Computed values

| Compound | Case | Functional | Remark | Highest harmonic vibrational frequency of the defect atoms (host fixed) [cm⁻¹] | net atomic charge of that N from Bader analysis [e] |
|---|---|---|---|---|---|
| N occupying the oxygen site in amorphous 2:2:1 In-Ga-Zn oxide | q = -1, nitride ion, d(N–Ga) = 1.88, 1.89 Å, d(N–In) = 2.22, 2.29 Å | r2SCAN | a learned potential made the glass | 743 | -1.62 |